formula, space group, system, method, remark, result
cesium platinum telluride Cs2Pt3Te4, "Fmmm, no. 69", "(110) surface, 9.0 Å thick layer", PBEsol, -, E_surf 0.72 J/m^2
CuGe2P3, Cc, "(010) surface, 11.3 Å film", HSE06, -, IP 5.04 eV
intermetallic SrCa5Ag6, "P2/m, no. 10", "neutral Sr(Ca) (site 3 of 3), 24-atom host supercell", optB88-vdW, -, electronic DOS in a window of about ±0.4 eV centered on the Fermi energy 0.679 states/eV per atom
MnPt2Al4, R-3m, "neutral Al interstitial, 28-atom cell, from the pure elements", MS-PBEl, doubtful: it includes the strain energy of another functional's geometry, E_f 1.60 eV
Mg2Al4Si5O18, "Cccm, no. 66", "neutral v(Al) (site 2 of 2), 58-atom host supercell", HSE12, -, theoretical widest gap in the density of states around E_F 3.107 eV; theoretical energy separation between the highest filled and lowest empty states 1.565 eV; net μ_spin per cell 3 μ_B; highest spin moment of any atom 0.737 μ_B
Ba4PdSeI2, "P2/m, no. 10", "neutral v(Pd), 32-atom host supercell", HSE06, -, electronic DOS in a window of about ±0.4 eV centered on the Fermi energy 0.642 states/eV per atom
intermetallic MgV2Rh3, "P4/mmm, no. 123", "(101) surface, 10.9 Å thick layer", PBEsol, -, workfunction 4.27 eV
intermetallic Ta4Mo, "R-3m, no. 166", "(10-11) surface, 11.5 Å thick layer", PBEsol, -, theoretical band gap 0.00 eV